DFT results

1. gas-phase dissociative electron attachment e⁻ + Y(SMe)3 → Y(SMe)2⁻ (rearranged) + SMe: r²SCAN-D4//ωB97X-D3(BJ) (remark: not checked against measurements) thermodynamic threshold energy at 0 K 2.96 eV
2. one Ag atom on suspended single-layer 1H-TaS2 with one O substituting for S on the upper side, deposited from above, final relaxed position, 48 atoms in the periodic sheet: rev-vdW-DF2 WF, atom side 5.50 eV